Computed values

1. Ca1 N2 Ti1 in P4/nmm: HSE06 theoretical band gap E$_{g}$ 2.0 eV
2. Hf1 S1 Se3 Sn1 in P3m1, at 4 GPa: CAM-B3LYP theoretical band gap E$_{g}$ 3.4 eV
3. HfAuZn2 in F-43m: vdW-DF3-opt2 theoretical band gap E$_{g}$ 0.0 eV
4. Ag1 Cu2 Ti1 in I4/mmm, on the lattice of TiRhCu2: HSE06 theoretical band gap E$_{g}$ 0.0 eV
5. S3 Se3 Sn1 W2 in Cm, -0.8% biaxial strain in the (001) plane: HSE06+D3(BJ) theoretical band gap E$_{g}$ 1.0 eV
6. Zn2SSe in P-4m2: LDA theoretical band gap E$_{g}$ 1.5 eV
7. Ni2 Pd1 Pt1 Si2 in P4mm, +0.8% uniaxial strain along [001]: OFR2 theoretical band gap E$_{g}$ 0.0 eV
8. As1 Au1 Cs2 in Cmcm, +1.5% biaxial strain in the (001) plane: DD-RSH-CAM theoretical band gap E$_{g}$ 1.8 eV
9. Ga1 Si2 Zr2 in C2/c: revTPSS theoretical band gap E$_{g}$ 0.0 eV
10. SnHgS2 in P3m1: PBEsol (remark: doubtful) theoretical band gap E$_{g}$ 0.2 eV
11. Rb2HOCl in P21/m: HSEsol theoretical band gap E$_{g}$ 5.2 eV
12. Ge2 Pd1 Pt1 Ti2 in P$\bar{4}$m2: rev-vdW-DF2 theoretical band gap E$_{g}$ 0.8 eV
13. ordered AgAl$_{0.5}$Ga$_{0.5}$SeTe in C2: r2SCAN theoretical band gap E$_{g}$ 1.2 eV
14. Al6 As3 Ga1 P4 in R3m: HSE06 theoretical band gap E$_{g}$ 2.0 eV
15. Li1 Na1 Se3 Zr1 in C2/m, +0.8% biaxial strain in the (001) plane: DD-RSH-CAM theoretical band gap E$_{g}$ 2.3 eV
16. orthorhombic dicadmium stannate, +2.4% biaxial strain in the (100) plane, other dimensions held: evGW@r²SCAN theoretical band gap E$_{g}$ 1.7 eV
17. Hf2V3Pt in R-3m: HSEsol+SOC theoretical band gap E$_{g}$ 0.0 eV
18. Co1 Pt1 Si4 in R$\bar{3}$m: HSE06 theoretical band gap E$_{g}$ 0.0 eV
19. AlBNP in Pmc21, +3% biaxial strain in the (100) plane, other dimensions held: LDA theoretical band gap E$_{g}$ 0.8 eV
20. ZrTi4MoN6 in P3m1: HSE06 theoretical band gap E$_{g}$ 0.0 eV
21. TiPdAl in P63/mmc: HISS theoretical band gap E$_{g}$ 0.0 eV
22. Ta2P2TeSe in C2: HSE06 theoretical band gap E$_{g}$ 0.0 eV
23. C3 S1 Se2 Y6 in C2/m, +1.5% biaxial strain in the (001) plane, other dimensions held: mBEEF theoretical band gap E$_{g}$ 0.4 eV
24. S1 Te1 W1 in R3m, +2% biaxial strain in the (0001) plane: rev-vdW-DF2 (remark: doubtful: the gap is so narrow that the bands may be crossed or inverted) theoretical band gap E$_{g}$ 0.1 eV
25. Ca2 Cs1 O5 Ta1 in Immm: r²SCAN+D3(BJ)-ATM theoretical band gap E$_{g}$ 3.7 eV
26. cobalt digermanide in Cmce, +3.6% shear strain between [001] and [100]: mBEEF theoretical band gap E$_{g}$ 0.0 eV; vs experiment: unstrained CoGe2 (phase not stated): band gap = 0 eV (metallic, no gap)
27. CaFe2O4-type strontium indium oxide, +2.4% uniaxial strain along [001], other dimensions held: optB88-vdW theoretical band gap E$_{g}$ 1.9 eV; vs experiment: unstrained SrIn2O4 (tunnel structure, Pnma): band gap = 3.6 eV
28. 3R-silver gallate: HSE06 theoretical band gap E$_{g}$ 2.0 eV; vs experiment: band gap = 2.38 eV (α, delafossite)
29. K1 Li2 S4 Sb1 in I$\bar{4}$2m: r2SCAN theoretical band gap E$_{g}$ 2.6 eV
30. Nb1 Zr2 in Cmcm: HSEsol theoretical band gap E$_{g}$ 0.0 eV
31. ZrNbAlGa3 in R3m: HSE06 theoretical band gap E$_{g}$ 0.0 eV
32. Ga5 In1 Sb6 in P3m1: revPBE0 theoretical band gap E$_{g}$ 1.0 eV